Formula & Space group & System & Method & Bulk modulus [GPa] \\
\hline
Pd2Au7P & P-6m2 & - & DFT (r2SCAN) & 136 \\
Ru$_2$ThB$_2$ & No. 70 & - & DFT (r2SCAN) & 203 \\
CuK$_2$BN$_2$ & No. 139 & - & DFT (r2SCAN) & 57 \\
Cs2PtC2 & P-3m1 & - & DFT (r2SCAN) & 37 \\
Ru$_2$Y & No. 227 & NSP calculation & DFT (r2SCAN) & 179 \\
OsW$_2$B$_2$ & No. 127 & - & DFT (r2SCAN) & 367 \\
ZrTi2W2 & I4/mmm & - & DFT-PBE & 144 \\
FeHfAs & No. 62 & - & DFT (r2SCAN) & 146 \\